DFT results

monoclinic Sm3TaN4 in C2/c, no. 15 by r2SCAN -> formation enthalpy -1.60 eV/atom
monoclinic Gd8AgGa7O24 in P2_1/c, no. 14 by r2SCAN -> formation enthalpy -2.78 eV/atom
trigonal NaNb9C6S6 in P31m, no. 157 by r2SCAN -> formation enthalpy -0.94 eV/atom
triclinic Li3Mo6Te8 in P1, no. 1, ISPIN = 1 by r²SCAN+rVV10 -> formation enthalpy -0.50 eV/atom
tetragonal Sr2TiVO6 in I4/mmm, no. 139 by HSE06 -> formation enthalpy -3.08 eV/atom
monoclinic CaSeO3 in P2_1/c, no. 14 by r²SCANh -> formation enthalpy -2.04 eV/atom
orthorhombic KMg2BiTe in Pnma, no. 62 by HSE06+D3 -> formation enthalpy -0.76 eV/atom
Li4Ba3SrAs4 in P-3m1 by r2SCAN -> formation enthalpy -1.19 eV/atom
LiAg2SbS4 in I-4 by r²SCAN+rVV10 -> formation enthalpy -0.43 eV/atom
tetragonal Mg24Zn4V3MoO32 in P4/mmm, no. 123 by r²SCAN+U -> formation enthalpy -2.69 eV/atom
rhombohedral Rb2O in R-3m, no. 166 by HSE06+D3 -> formation enthalpy -0.97 eV/atom [observed: Rb2O (antifluorite, Fm-3m): formation enthalpy = -330 kJ/mol (298 K)]
orthorhombic TlCuS in Pnma, no. 62 by r²SCAN+rVV10 -> formation enthalpy -0.35 eV/atom [observed: TlCuS (phase not stated): formation enthalpy = -88.3 kJ/mol (298 K, EMF)]
Li5Ni2Co3O10 in P-1 by r2SCAN -> formation enthalpy -1.67 eV/atom
rhombohedral Mg2TiO3 in R3m, no. 160 by r2SCAN -> formation enthalpy -2.84 eV/atom
cubic Li2NiAl in F-43m, no. 216 by r2SCAN -> formation enthalpy -0.19 eV/atom
rhombohedral La3Cu3P4 in R-3m, no. 166 by r2SCAN -> formation enthalpy -1.11 eV/atom